Computed values

Within hybrid DFT (HSE06), InAu2SnBi (C2/m) is found to have a mean atomic volume of 25.2 Å^3/atom. Within DFT (PBEsol), PdPtSi2 (P4mm) is found to have a mean atomic volume of 14.1 Å^3/atom.